DFT results

[LDA] HfTa2NbC4 (space group Pmmm, No. 47), at the lattice parameters of VTa2NbC4: D(E) averaged from about 0.2 eV below to about 0.2 eV above E_F = 0.296 states/eV per atom
[PBEsol] VWRhPt (space group Pmmm): D(E) averaged from about 0.2 eV below to about 0.2 eV above E_F = 0.542 states/eV per atom, average Fermi velocity = 5.853 10⁵ m/s
[HSE06] Nb2V3Al (space group R-3m), -2.4% biaxial strain in the (11-20) plane: D(E) averaged from about 0.2 eV below to about 0.2 eV above E_F = 0.762 states/eV per atom, strain-induced change in total energy = 14.29 meV/atom, average in-plane stress (σ_xx + σ_yy)/2 (tensile > 0) = -6.984 GPa
[r2SCAN] TiRhZn (space group P-3m1, No. 164): D(E) averaged from about 0.2 eV below to about 0.2 eV above E_F = 0.512 states/eV per atom, directionally averaged bare plasma frequency = 3.139 eV, ħω_p,ab = 3.328 eV, c-axis Drude plasma frequency = 2.721 eV, direction-averaged resistivity scaling figure of merit (ρ_0λ) = 19.62 10⁻¹⁶ Ω m², ρ_0λ within the basal plane = 17.63 10⁻¹⁶ Ω m²
[r2SCAN] TaZr3C2N2 (space group Cmmm, No. 65): D(E) averaged from about 0.2 eV below to about 0.2 eV above E_F = 0.283 states/eV per atom
[rSCAN] Hf2VAu (space group P4/mmm) (remark: doubtful: the average over energy may be far from the value at the Fermi level itself, and can even change the other way): D(E) averaged from about 0.2 eV below to about 0.2 eV above E_F = 1.021 states/eV per atom
[PBEsol+SOC] TiOsGa2 (space group F-43m): D(E) averaged from about 0.2 eV below to about 0.2 eV above E_F = 0.175 states/eV per atom, average Fermi velocity = 2.376 10⁵ m/s
[PBEsol] Al3NSb2 (space group I-4m2): D(E) averaged from about 0.2 eV below to about 0.2 eV above E_F = 0.210 states/eV per atom
[r2SCAN] Sc2Co3Ga (space group R-3m, No. 166), +1% [1-100] uniaxial strain: D(E) averaged from about 0.2 eV below to about 0.2 eV above E_F = 1.118 states/eV per atom, strain-induced change in total energy = 0.791 meV/atom, uniaxial stress (+ tensile, − compressive) = 1.838 GPa
[PBEsol] Zr2Mo (space group C2/m, No. 12), at the lattice parameters of Ti2Mo: D(E) averaged from about 0.2 eV below to about 0.2 eV above E_F = 1.150 states/eV per atom, average Fermi velocity = 4.584 10⁵ m/s, directionally averaged bare plasma frequency = 7.580 eV, direction-averaged resistivity scaling figure of merit (ρ_0λ) = 5.072 10⁻¹⁶ Ω m²
[HSE06+D3(BJ)] HfTi2Te6 (space group P-31m, No. 162), ε_biax = -1% in the (0001) plane: D(E) averaged from about 0.2 eV below to about 0.2 eV above E_F = 0.291 states/eV per atom, strain-induced change in total energy = 1.983 meV/atom, average in-plane stress (σ_xx + σ_yy)/2 (tensile > 0) = -1.114 GPa
[PBEsol] Ir2ZnGe (space group Fm-3m, No. 225): D(E) averaged from about 0.2 eV below to about 0.2 eV above E_F = 0.390 states/eV per atom, average Fermi velocity = 3.783 10⁵ m/s, G_H = 49.42 GPa, Young's modulus (Voigt–Reuss–Hill average) = 138.9 GPa, elastic tensor component C11 = 281.3 GPa, elastic tensor component C12 = 225.6 GPa
[r2SCAN] Pb5C4Ge (space group I-4m2), +1% biaxial strain in the (001) plane: D(E) averaged from about 0.2 eV below to about 0.2 eV above E_F = 0.151 states/eV per atom, strain-induced change in total energy = 1.495 meV/atom, average in-plane stress (σ_xx + σ_yy)/2 (tensile > 0) = 1.114 GPa
[HSE06] HfNbGe2 (space group Imm2, No. 44), at the lattice parameters of HfMoGe2: D(E) averaged from about 0.2 eV below to about 0.2 eV above E_F = 0.659 states/eV per atom, average Fermi velocity = 2.677 10⁵ m/s
[rVV10] HfPt2Te6 (space group R-3, No. 148): D(E) averaged from about 0.2 eV below to about 0.2 eV above E_F = 0.383 states/eV per atom, G_H = 14.10 GPa, Young's modulus (Voigt–Reuss–Hill average) = 37.17 GPa, elastic tensor component C11 = 81.00 GPa, elastic tensor component C12 = 32.37 GPa, elastic tensor component C13 = 25.61 GPa
[PBEsol] V3PtGeSi3 (space group P4mm, No. 99): D(E) averaged from about 0.2 eV below to about 0.2 eV above E_F = 0.795 states/eV per atom
[r2SCAN] CaAu2GaAl (space group I-4m2): D(E) averaged from about 0.2 eV below to about 0.2 eV above E_F = 0.443 states/eV per atom, directionally averaged bare plasma frequency = 6.398 eV, ħω_p,ab = 6.784 eV, c-axis Drude plasma frequency = 5.545 eV, direction-averaged resistivity scaling figure of merit (ρ_0λ) = 10.22 10⁻¹⁶ Ω m², ρ_0λ within the basal plane = 9.056 10⁻¹⁶ Ω m²
[r2SCAN] ZnCuGaAl (space group Cmme, No. 67): D(E) averaged from about 0.2 eV below to about 0.2 eV above E_F = 0.300 states/eV per atom
[HSE06] LaMn2Ga2 (space group I4/mmm, No. 139) (remark: not the ground state): D(E) averaged from about 0.2 eV below to about 0.2 eV above E_F = 0.511 states/eV per atom, spin polarization ratio near the Fermi energy = -17.77 %, G_H = 44.93 GPa, Young's modulus (Voigt–Reuss–Hill average) = 110.0 GPa, elastic tensor component C11 = 120.8 GPa, elastic tensor component C12 = 31.53 GPa
[HSE06] ZrTiGe (space group I4/mmm, No. 139): D(E) averaged from about 0.2 eV below to about 0.2 eV above E_F = 0.744 states/eV per atom
[WC] RuAl5 (space group P-3m1, No. 164): D(E) averaged from about 0.2 eV below to about 0.2 eV above E_F = 0.461 states/eV per atom
[rVV10+U] Ti4ZnInN2 (space group P-6m2): D(E) averaged from about 0.2 eV below to about 0.2 eV above E_F = 0.488 states/eV per atom
[r²SCAN+rVV10] ZrMo2CN2 (space group Imm2, No. 44): D(E) averaged from about 0.2 eV below to about 0.2 eV above E_F = 0.393 states/eV per atom
[optB88-vdW] Zr6NiGa2 (space group P-62m, No. 189), at 6 GPa: D(E) averaged from about 0.2 eV below to about 0.2 eV above E_F = 1.074 states/eV per atom
[PBEsol] Ca2MgAl3 (space group R-3m, No. 166): D(E) averaged from about 0.2 eV below to about 0.2 eV above E_F = 0.555 states/eV per atom, G_H = 37.00 GPa, Young's modulus (Voigt–Reuss–Hill average) = 89.13 GPa, elastic tensor component C11 = 99.16 GPa, elastic tensor component C12 = 30.26 GPa, elastic tensor component C13 = 20.54 GPa
[r²SCAN+rVV10] CuAuAgIn (space group I-4m2, No. 119), at the lattice parameters of PdAuAgIn: D(E) averaged from about 0.2 eV below to about 0.2 eV above E_F = 0.273 states/eV per atom, average Fermi velocity = 13.33 10⁵ m/s
[r2SCAN] La2AgCd3 (space group P-6m2, No. 187), at the lattice parameters of La2AgIn3: D(E) averaged from about 0.2 eV below to about 0.2 eV above E_F = 1.102 states/eV per atom, directionally averaged bare plasma frequency = 3.521 eV, ħω_p,ab = 3.443 eV, direction-averaged resistivity scaling figure of merit (ρ_0λ) = 15.62 10⁻¹⁶ Ω m², ρ_0λ within the basal plane = 17.25 10⁻¹⁶ Ω m²
[HISS] HfPS (space group P4/nmm, No. 129): D(E) averaged from about 0.2 eV below to about 0.2 eV above E_F = 0.191 states/eV per atom
[WC] WCo2 (space group Immm): D(E) averaged from about 0.2 eV below to about 0.2 eV above E_F = 1.290 states/eV per atom, average Fermi velocity = 2.543 10⁵ m/s, spin polarization ratio near the Fermi energy = -27.27 %, maximum atom-resolved spin moment = 0.439 Bohr magnetons
[vdW-DF-cx] La2RuCuZn4 (space group Amm2, No. 38): D(E) averaged from about 0.2 eV below to about 0.2 eV above E_F = 0.551 states/eV per atom
[r²SCAN+SOC] LuAl2Si2 (space group P-3m1, No. 164), ε_biax = -0.8% in the (0001) plane: D(E) averaged from about 0.2 eV below to about 0.2 eV above E_F = 0.289 states/eV per atom, strain-induced change in total energy = 1.242 meV/atom, average in-plane stress (σ_xx + σ_yy)/2 (tensile > 0) = -1.387 GPa
[AM05] Hf3Si2 (space group P4/mbm, No. 127), ε_biax = -1% in the (110) plane: D(E) averaged from about 0.2 eV below to about 0.2 eV above E_F = 0.686 states/eV per atom, strain-induced change in total energy = 3.292 meV/atom, average in-plane stress (σ_xx + σ_yy)/2 (tensile > 0) = -2.952 GPa